{"formula": "SrLaPt8B2 (strontium lanthanum platinum boride)", "sg": "P6/mmm", "xc": "r2SCAN meta-GGA", "shear modulus [GPa]": 68, "Young's modulus [GPa]": 181}
{"formula": "Cs2AgScCl6 (cesium silver scandium chloride)", "sg": "Fm-3m", "xc": "r²SCAN+rVV10", "shear modulus [GPa]": 14, "Young's modulus [GPa]": 36}
{"formula": "14H-silicon carbide", "sg": "P3m1", "xc": "r2SCAN meta-GGA", "shear modulus [GPa]": 203, "Young's modulus [GPa]": 469, "experiment": "SiC (6H, P63mc): Young's modulus = 470 GPa (single crystal, 298 K, indentation on basal plane; platelets with minor 4H, indentation elastic recovery); SiC (phase not stated): shear modulus = 186 GPa"}
{"formula": "AsNbO5", "sg": "P4/n", "xc": "r2SCAN meta-GGA", "shear modulus [GPa]": 54, "Young's modulus [GPa]": 124}